Computed values

ScZrC [R3] by r2SCAN meta-GGA → atomic volume 17.4 Å3/atom
Ir₈Pd₃Hg₃CdGa₃Al₆ [Pmm2] by r2SCAN meta-GGA → atomic volume 15.1 Å3/atom